DFT results

hexagonal Zr3Ti3Ge2As [P-62m], +2% biaxial strain in the (0001) plane by r²SCAN+D3(BJ) => volume 18.0 Å^3/atom